Calculated properties

When orthorhombic CsAlBr₄ (space group Pnma) is calculated with r2SCAN+rVV10, the theoretical smallest valence-to-conduction band separation at the same k-point is 5.04 eV.
We ran HSE06 hybrid DFT on trigonal Si₃B₂C₃S₂ (space group P3m1) and found that its theoretical E_gap is 2.30 eV.
We ran r2SCAN meta-GGA on tetragonal CsScHfO₄ (space group I4̄) and found that its cell volume per atom is 23.8 Å³ per atom.
When monoclinic Mn₂MoCl₇ (space group C2) is calculated with r2SCAN+rVV10, the mass density is 3.25 g cm⁻³ and the E_coh per atom is 3.68 eV per atom.
We ran HSE06 hybrid DFT on orthorhombic CsTaS₃ (space group Pna2₁) and found that its theoretical smallest valence-to-conduction band separation at the same k-point is 1.15 eV.
We ran r2SCAN meta-GGA on L12 Co₃Pd and found that its largest atomic magnetic moment is 2.08 μB, its volume magnetization μ0M is 1.48 T, its modulus of the electron spin polarization P(EF) is 62 % and its lowest energy among non-FM spin configurations, referenced to FM is 175 meV per magnetic atom.
We ran r2SCAN meta-GGA on orthorhombic HfIrH (space group Cmcm) (no spin) and found that its mass density is 16.04 g cm⁻³, its E_coh per atom is 5.92 eV per atom and its D(EF) is 0.345 per eV per atom.
We ran evGW0 on monoclinic Tl₃SbTeSe₂ (space group Cm) and found that its theoretical E_gap is 1.53 eV.
We ran DFT (PBE) on BSO4F (space group Cc) and found that its mass density is 2.42 g cm⁻³, its E_compound − E_competing phases is 3 meV atom⁻¹ and its E_coh per atom is 5.00 eV per atom.
When VTcOsGe (space group F-43m) is calculated with r2SCAN meta-GGA, the mass density is 12.56 g cm⁻³, the E_coh per atom is 6.04 eV per atom and the D(EF) is 0.24 per eV per atom.
When MnSbO2(OH) (space group Cc) is calculated with BEEF-vdW, the theoretical E_gap is 1.67 eV.
When orthorhombic Rb₃Mg₂HgBi₃ (space group Cmme) is calculated with HSE06 hybrid DFT, the theoretical smallest valence-to-conduction band separation at the same k-point is 0.29 eV.
When monoclinic Fe₂UO₆ (space group P2₁) is calculated with a study of an altermagnet's splitting in HSE06 (with r2SCAN's k-mesh correction) (remark: from a coarse k-mesh), the average altermagnetic spin splitting (HSE06) is 0.045 eV.
When tetragonal MnFeScO₄ (space group P4̄m2) is calculated with r2SCAN meta-GGA, the largest atomic magnetic moment is 3.89 μB, the volume magnetization μ0M is 0.00 T and the lowest energy among non-FM spin configurations, referenced to FM is -351 meV per magnetic atom.
We ran HSEsol on hexagonal Cs₂CuH₃ (space group P6₃/mmc) and found that its theoretical E_gap is 2.74 eV.
We ran r2SCAN+rVV10 on monoclinic InSb₂Se₄Br (space group C2/m) and found that its mass density is 5.65 g cm⁻³, its E_compound − E_competing phases is -8 meV atom⁻¹ and its E_coh per atom is 3.07 eV per atom.
When tetragonal BaNi₄Ge₄ (space group I4/m) is calculated with r2SCAN meta-GGA, the magnetic moment per atom is 0.00 μB/atom.
When tetragonal BaZn₄Ge₄ (space group I4/m) is calculated with r2SCAN meta-GGA, the cell volume per atom is 21.2 Å³ per atom.
When tetragonal RbZn₄P₃ (space group P4/mmm) is calculated with r2SCAN meta-GGA, the E_form is -0.41 eV per atom.
When monoclinic U₃P₃S (space group Cc) is calculated with r2SCAN meta-GGA, the mass density is 9.56 g cm⁻³, the E_compound − E_competing phases is 12 meV atom⁻¹, the E_coh per atom is 5.61 eV per atom and the D(EF) is 0.36 per eV per atom.
When orthorhombic Cs₂K₃Zn₅As₅ (space group Amm2) is calculated with r2SCAN+rVV10, the magnetic moment per atom is 0.00 μB/atom.
When orthorhombic V₆GaSn (space group Pmna) is calculated with DFT (PBE), the magnetic moment per atom is 0.00 μB/atom.
We ran r2SCAN meta-GGA on rhombohedral MgGeF₆ (space group R3̄) and found that its magnetic moment per atom is 0.00 μB/atom.
We ran r2SCAN+U on Na2Mn5Ge2O10 (space group C2) and found that its theoretical smallest valence-to-conduction band separation at the same k-point is 1.26 eV.